Computed values

* gaseous B(OEt)3⁺, doublet, cation of: triethoxyborane (TEB): ωB97X-D3(BJ) smallest boron–oxygen internuclear separation (central atom to ligand) 1.330 angstrom, maximum B–O distance (central atom to ligand) 1.502 angstrom, smallest O–B–O bond angle 113 deg, largest ∠O–B–O 130 deg